Computed values

WC predicts that hexagonal InAu3Sb (P-6m2, #187) has a mean atomic volume of 21.9 Å3/atom.